Computed values

| Crystal | Space group | Method | Bulk modulus B0 [GPa] |
|---|---|---|---|
| CaN2Ta | R-3m, No. 166 | HSE06 | 217 |
| CeCo2MgP2 | P-3m1, No. 164 | SevenNet-l3i5 (machine-learned potential) | 131 |
| Al2AsP | R3m, No. 160 | PBEsol | 79 |
| CuAlSn2O6 | R3 | MACE-MPA-0 (machine-learned potential) | 166 |
| BO2SY | Cmc2_1, No. 36 | SevenNet-l3i5 (machine-learned potential) | 58 |
| CdSc2O | R3m | PBEsol | 99 |
| Al2Cu2S2SeTe | P1, No. 1 | PBEsol | 76 |
| KScTe2 | R-3m, No. 166 | PBEsol | 33 |
| As2BaIr2 | I4/mmm, No. 139 | PBEsol | 96 |
| K2SnHfTe3Se | Pm | SevenNet-l3i5 (machine-learned potential) | 22 |
| CsRbCa2Sb2 | P4mm | PET-MAD-S 1.6 (machine-learned potential) | 18 |
| CoPtW | Imm2, No. 44 | PBEsol | 309 |
| IrRh2Zn | Cmmm, No. 65 | PBEsol | 269 |
| BrClPb3S2 | Cm, No. 8 | PET-OMAD-S (machine-learned potential) | 22 |
| Hf3InN4 | Pm-3m, No. 221 | HSE06 | 250 |
| SbSc3 | Pm-3n, No. 223 | PBEsol | 70 |
| Al2BGa3P6 | Pmm2, No. 25 | PBEsol | 94 |
| Hf3Se5Te3W | P3m1, No. 156 | rVV10 | 35 |
| Ag2Au2Ba2GeSn3 | C2, No. 5 | PET-OMat-S (machine-learned potential) | 52 |
| B2NiRe | Amm2, No. 38 | PBEsol | 333 |
| Cu2HgSeSiTe3 | Cm, No. 8 | PET-OMAD-S (machine-learned potential) | 55 |
| Ga4P2AsSb | P3m1 | PET-OMat-S (machine-learned potential) | 59 |
| AsPdY | P6_3mc, No. 186 | HSE06 | 108 |
| HfS4Se2V2 | P-3m1, No. 164 | rVV10 | 40 |
| MoPtRuW | Pmmm, No. 47 | PET-MAD-S 1.6 (machine-learned potential) | 287 |
| MoReS3Te | P3m1, No. 156 | HSE06+D3(BJ) | 77 |
| Li2S2Se2SnZn | C2, No. 5 | PBEsol | 41 |
| Al5GaNi2Ru4 | I4/mmm, No. 139 | r2SCAN | 202 |
| Na2S2Se2SnZr | P2/m, No. 10 | SevenNet-l3i5 (machine-learned potential) | 35 |
| Cs3Li3Sb2 | R-3m | PBEsol | 13 |
| LaN6W2Y | Amm2, No. 38 | PBEsol | 145 |
| GaI5Rb4 | I4, No. 79 | MACE-MPA-0 (machine-learned potential) | 10 |